Simulation summary

With HSE06 on r2SCAN geometries, we obtain for a Ga atom (bonded to 4 O; 3.64 Å from the defect) at an O vacancy with two H 3.5 and 4.1 Å away (charge 0; as two H on metals; the missing O was bonded to 1 In and 2 Ga; the metals nearest to the vacant site are Ga at 2.0 Å, In at 2.0 Å, Ga at 2.3 Å, In at 3.0 Å and In at 3.5 Å) in amorphous In-Ga oxide (In:Ga = 1:2) (remark: such values missed their lab check; a learned potential made the glass) a C_Q (e²qQ/h) of ⁷¹Ga of -20.1 MHz.
Calculations on a Ga atom (bonded to 4 O; 3.80 Å from the defect) at interstitial H (charge +1; as a hydroxyl; nearest metals Zn at 2.3 Å, Ga at 2.4 Å, Zn at 2.8 Å, Ga at 3.0 Å and Ga at 3.1 Å) in amorphous Ga-Zn oxide (Ga:Zn = 2:1) with r²SCAN (remark: such values missed their lab check; a learned potential made the glass) yield a C_Q (e²qQ/h) of ⁷¹Ga of -20.7 MHz and a quadrupolar asymmetry parameter η_Q of 0.49.
Calculations on a Ga atom (bonded to 4 O at 1.81 to 1.88 Å) (the 4th highest in coupling of 4 such) in amorphous oxide of Ga and Zn in the atomic ratio 5:1 (non-defective cell, melt-quench realization 6) with r²SCAN (remark: such values missed their lab check; a learned potential made the glass) yield a C_Q (e²qQ/h) of ⁷¹Ga of -12.3 MHz and a quadrupolar asymmetry parameter η_Q of 0.82.
Calculations on a Ga atom (bonded to 5 O; to 4 O without the defect; 2.59 Å from the defect) at an O vacancy with one H 2.6 Å away (charge -1; as H on metal; the missing O was bonded to 1 In, 1 Ga and 1 Zn; the metals nearest to the vacant site are In at 1.5 Å, Ga at 1.6 Å, Ga at 2.6 Å, Ga at 3.5 Å and Ga at 3.6 Å) in non-crystalline InGaZnO₄ with HSE06 on r2SCAN geometries (remark: such values missed their lab check; a learned potential made the glass; the structure isn't a minimum in HSE06; metals trap two of the electrons, and in HSE06 such forms are almost never as stable as charge +1) yield a C_Q (e²qQ/h) of ⁷¹Ga of 31.2 MHz.